compound & symmetry & theory & remark & ΔEf [eV per atom] \\
\hline
Mn3Co & P63/mmc & LDA & doubtful: it includes the strain energy of another functional's geometry & -0.08 \\